DFT results

HSE06 run on rhombohedral CdHgS₂ in R3m finished: computed band gap Eg = 1.01 eV
HSE06 run on rhombohedral TiTaNb₂Mo₄ in R-3m finished: near-Fermi-level density of states (DOS, window half-width ≈ 0.2 eV) = 0.797 states/eV per atom
PET-OMat-S (machine-learned potential) run on tetragonal CaTi₂Pt₂ in I4/mmm (remark: without LO-TO splitting) finished: highest Γ-point phonon frequency = 287 1/cm
LDA run on K4Na4SOSe2 in I4mm (remark: doubtful) finished: harmonic mean of the directional hole effective masses = 1.507 m₀
PET-OMAD-S+D3(BJ) (machine-learned potential) run on AgTaCl6 in R-3, -0.75% biaxial strain in the (0001) plane (remark: without LO-TO splitting) finished: highest Γ-point phonon frequency = 375 1/cm
SCAN+rVV10 run on tetragonal BeAu₂ in I4/mmm finished: mean atomic volume = 13.8 A^3/atom
PBEsol run on tetragonal Sc₂HfAlN in P4/mmm finished: bulk modulus K = 132 GPa
PET-MAD-S 1.6 (machine-learned potential) run on orthorhombic Pb₃Si₃Ge₂ in Pmm2 finished: mean atomic volume = 28.0 A^3/atom
PET-OMAD-S (machine-learned potential) run on MgAgAl in Cmcm finished: lowest optical-branch frequency at the BZ center (negative for an imaginary mode) = 69.39 1/cm
PBEsol run on In2Si in C2/m finished: ρ = 6.340 g/cm3, average nearest-neighbor distance = 2.810 angstrom, a-axis lattice constant = 11.15 angstrom, lattice parameter b = 3.547 angstrom, c-axis lattice parameter = 7.436 angstrom, β angle of the conventional unit cell = 113.3 deg
PBEsol run on monoclinic TaNb₃As₂P₂ in Cm, ε_biax = -3.6% in the (001) plane, all other strains zero finished: lowest optical-branch frequency at the BZ center (negative for an imaginary mode) = 143.3 1/cm
r2SCAN run on tetragonal Ca₃AlO₄F in I4/mcm finished: E_form = -3.40 eV per atom